First-principles data

Li$_3$Co$_2$(PO$_4$)(P$_2$O$_7$) in P1; r²SCAN+U; total magnetic moment per atom 0.00 μ_B/atom
OsO$_3$ in Pm$\bar{3}$m; r²SCAN; total magnetic moment per atom 0.00 μ_B/atom
RbAlGe$_2$O$_6$ in C2; r²SCAN+rVV10; total magnetic moment per atom 0.00 μ_B/atom
TlPbF$_3$ in R3c; r²SCAN+rVV10; total magnetic moment per atom 0.00 μ_B/atom
TlCaBr$_3$ in Pnma; r²SCAN; total magnetic moment per atom 0.00 μ_B/atom
Ni$_3$Mo$_2$O$_8$(SeO$_3$) in P$\bar{1}$; r²SCAN+U; total magnetic moment per atom 0.00 μ_B/atom
Cd$_2$AuGaO$_4$ in P$\bar{3}$m1; r²SCAN; total magnetic moment per atom 0.02 μ_B/atom
ordered CoTe$_{0.5}$Se$_{1.5}$ in Pc; r²SCAN; total magnetic moment per atom 0.33 μ_B/atom
KCu$_2$Se$_2$ in I4/mmm; r²SCAN; total magnetic moment per atom 0.00 μ_B/atom
CsMnSb$_2$ in I4/mmm; r²SCAN+rVV10; total magnetic moment per atom 0.00 μ_B/atom
Ca$_2$Ni$_9$ZnH in Cmm2; r²SCAN; total magnetic moment per atom 0.23 μ_B/atom
Ba$_2$AgReO$_6$ in R$\bar{3}$; r²SCAN; total magnetic moment per atom 0.00 μ_B/atom
LuNi in P6$_3$/mmc; GGA-PBE; total magnetic moment per atom 0.00 μ_B/atom
Zr$_2$SiB$_2$ in P$\bar{6}$m2; GGA-PBE; total magnetic moment per atom 0.00 μ_B/atom
Th5Si2C in C2/c; r²SCAN; total magnetic moment per atom 0.04 μ_B/atom
MoCo$_3$B$_2$ in P6/mmm; r²SCAN; total magnetic moment per atom 0.00 μ_B/atom
ZrI$_3$ in P$\bar{6}$2c; r²SCAN+D4; total magnetic moment per atom 0.00 μ_B/atom
HgPt(CN)$_2$ in I4/mmm; r²SCAN+rVV10; total magnetic moment per atom 0.00 μ_B/atom
LiZr$_2$Tc in Fm$\bar{3}$m; r²SCAN; total magnetic moment per atom 0.00 μ_B/atom
Li2MgAg in Fm-3m; GGA-PBE; total magnetic moment per atom 0.00 μ_B/atom
Co$_2$Pt$_4$Ga in C2/m; r²SCAN; total magnetic moment per atom 0.67 μ_B/atom
C$_5$H$_3$NCl$_4$ in Cm; r²SCAN+D4; total magnetic moment per atom 0.00 μ_B/atom
RbGdRu$_4$P$_4$ in P4/mmm; r²SCAN; total magnetic moment per atom 0.00 μ_B/atom
MgSiO$_2$(OH)$_2$ in Pm; r²SCAN0; total magnetic moment per atom 0.00 μ_B/atom